Simulation summary

TASK gives an nitrogen vacancy with O added, close to the interface between SiO<sub>2</sub> and Si<sub>3</sub>N<sub>4</sub> (1.1 angstroms inside the SiO<sub>2</sub> (amorphous) from interface 1) (remark: one site in one model; the same calculation in HSE06 missed its lab check) an E(+1/0) − E<sub>V</sub>, with E<sub>V</sub> of amorphous Si<sub>3</sub>N<sub>4</sub> of 2.06 eV and an E(0/-1) − E<sub>V</sub>, with E<sub>V</sub> of amorphous Si<sub>3</sub>N<sub>4</sub> of 2.46 eV.